Q: What does HSEsol give for the (100) surface of Ta3Nb2Fe (Cmmm) (9.0 Å film) (remark: doubtful: it includes the strain energy of another functional's geometry)?
A: The γ_surf is 2.48 J m-2.

Q: What does SevenNet-l3i5 (machine-learned potential) give for the PtCu4Ga (10-10) surface (P-3m1) (film thickness 10.8 Å)?
A: The γ_surf is 1.25 J m-2.

Task: estimate the DFT-r2SCAN result for the Mn3Ge (311) surface (Pm-3m) (film thickness 5.4 Å) (remark: doubtful).
Answer: γ_surf 1.44 J m-2

Q: What does HISS give for the Ga2AlN2P (100) surface (Imm2) (film thickness 10.2 Å) (remark: doubtful: it includes the strain energy of another functional's geometry)?
A: The γ_surf is 1.02 J m-2.

Q: What does DFT-PBEsol give for the (110) surface of Y3Pt2Si3 (Cmcm) (7.8 Å film)?
A: The γ_surf is 1.84 J m-2.

Q: What does DFT-r2SCAN give for the (100) surface of CsSnSe3 (P-1) (11.8 Å film)?
A: The γ_surf is 0.16 J m-2.

Task: estimate the DFT-r2SCAN result for the Hf2Ti4In3 (100) surface (C2/m) (film thickness 13.8 Å).
Answer: γ_surf 1.74 J m-2

Q: What does r2SCAN+D3(BJ)-ATM give for the CaYO2Cl (010) surface (C2/m) (film thickness 3.9 Å)?
A: The γ_surf is 0.89 J m-2.

Q: What does HSE12s give for the ZrGa2Al3 (001) surface (C2/c) (film thickness 11.7 Å) (remark: doubtful: it includes the strain energy of another functional's geometry)?
A: The γ_surf is 0.82 J m-2.

Q: What does DFT-PBEsol give for the (100) surface of MgHg2Zn2Se5 (I-4m2) (6.2 Å film)?
A: The γ_surf is 0.36 J m-2.

Task: estimate the DFT (LDA) result for the CeCu2Si2 (100) surface (I4/mmm) (film thickness 4.0 Å) (remark: doubtful: it includes the strain energy of another functional's geometry).
Answer: γ_surf 1.86 J m-2

Task: estimate the MACE-MPA-0 (machine-learned potential) result for the (11-20) surface of LaScO3 (P-6m2) (8.9 Å film).
Answer: γ_surf 1.75 J m-2

Task: estimate the DFT (LDA) result for the YNiGe3 (100) surface (Cmmm) (film thickness 8.1 Å) (remark: doubtful: it includes the strain energy of another functional's geometry).
Answer: γ_surf 1.44 J m-2

Task: estimate the MACE-MPA-0 (machine-learned potential) result for the (11-20) surface of BaSrZn2SiSn (P3m1) (6.7 Å film).
Answer: γ_surf 0.70 J m-2

Task: estimate the r2SCAN+SOC result for the Ti4AuGaC2 (11-20) surface (P-6m2) (film thickness 7.6 Å) (remark: doubtful: it includes the strain energy of another functional's geometry).
Answer: γ_surf 2.29 J m-2

Task: estimate the DFT (LDA) result for the PbGe2F6 (010) surface (C2/m) (film thickness 10.4 Å) (remark: doubtful: it includes the strain energy of another functional's geometry).
Answer: γ_surf 0.10 J m-2